Simulation summary

hexagonal ZrMoN2 (space group P-6m2, hexagonal), C_N, 1 out of 18 / DFT-PBE / substitution energy E_sub 0.63 eV
orthorhombic ordered Ge0.25Si0.75 (space group Fmm2, orthorhombic), (100) slab, 7.8 Å layer with hydrogen surface passivation / DFT-PBEsol / surface energy γ relative to the bulk crystal and gas-phase H2 0.244 J m⁻²